We ran HSE06 on the (111) surface of Mg6Bi2N (Fm-3m) (10.4 Å film) and found that its electron affinity χ is 3.30 eV.
When Au_Ag (10-fold site) in strontium silver oxide SrAgO2 (C2/m, #12) (1 out of 6) is calculated with BLYP (remark: doubtful: it includes the strain energy of another functional's geometry), the substitution energy is 0.02 eV.
We ran r2SCAN+rVV10 on neutral Ni_Cu (4-fold site) in strontium copper nickel arsenide Sr2Cu3NiAs4 (P-4m2, #115) (30 atoms per supercell) and found that its electronic DOS in a window of about ±0.4 eV centered on the Fermi energy is 0.443 states/eV per atom.
When LiScZrCoCu2Al3 (Pm, #6) is calculated with r²SCAN, the electronic DOS in a window of about ±0.4 eV centered on the Fermi energy is 0.661 states/eV per atom.
We ran GGA-PBEsol on Sn_Ga in intermetallic SrAg3Ga2 (P6/mmm, #191) (1 out of 12) and found that its electronic DOS in a window of about ±0.4 eV centered on the Fermi energy is 0.452 states/eV per atom.
We ran TM on Ga_Ge in HfRh6Ge3P (P-6m2, #187) (1 out of 9) (remark: doubtful: it includes the strain energy of another functional's geometry) and found that its substitution energy is 0.08 eV.
We ran HSE06 on neutral C_i in tungsten germanide W3Ge (Pm-3n, #223) (W-rich limit, 32-atom supercell) (remark: doubtful: it includes the strain energy of another functional's geometry) and found that its energy of formation is 3.93 eV.
We ran r²SCAN on B_C in TaMo3C2N2 (P-6m2, #187) (1 out of 8) and found that its electronic DOS in a window of about ±0.4 eV centered on the Fermi energy is 0.262 states/eV per atom.
We ran rMS-RPBEl on a (100)-oriented intermetallic BaZn2AlSn surface (I4mm, #107) (4.6 Å thick film) and found that its electronic DOS in a window of about ±0.2 eV centered on the Fermi energy is 0.501 states/eV per atom.
When the strontium iron ruthenium oxide Sr2FeRuO6 (Fm-3m, #225) is calculated with HISS, the G_Hill is 108.8 GPa, the Hill-averaged Young's modulus is 274.7 GPa, the highest spin magnetic moment among all atomic sites is 4.210 μB, the mixing energy relative to SrFeO3 and SrRuO3 in the Pm-3m structure is -168.5 meV atom⁻¹, the Voigt-Reuss-Hill Poisson ratio ν_VRH is 0.262 and the longitudinal sound velocity vl (polycrystalline) is 7.508 km/s.
We ran rVV10 on a 2D form of alpha-zirconium(II) iodide (P21/m, #11) (4-layer) and found that its electron affinity χ is 3.88 eV.
We ran r²SCAN on P_Se (next to 3 Cu and 1 Hf) in Cu2HfSe2Te (P-1, #2) (1 out of 8) and found that its substitution energy is 1.53 eV.
We ran r2SCAN+D3(BJ) on neutral Vac_Zr (next to 4 S and 2 Se) in Hf2Zr2S3Se5 (P1, #1) (24 atoms per supercell) (remark: doubtful: a reported test of magnetic order or of stability may not show what is said of it) and found that its mean radial displacement of the defect's first coordination shell (positive outward) is 0.236 Å and its max. displacement of host atoms is 1.148 Å.
When Pb substituting for Zn in Cu2ZnSiS4 (Pmn21) (1 in 4) is calculated with PET-OMat-S (machine-learned potential), the substitution energy is 1.23 eV.
When Au_In in bct indium metal (1 out of 32) is calculated with HSE06, the electronic DOS in a window of about ±0.4 eV centered on the Fermi energy is 0.395 states/eV per atom.
When a (10-10)-oriented surface of hafnium chromium boride Hf2CrB6 (P6/mmm, #191) (18.4 Å thick film) is calculated with HSE06 (remark: doubtful: it includes the strain energy of another functional's geometry), the surface energy is 3.31 J/m2.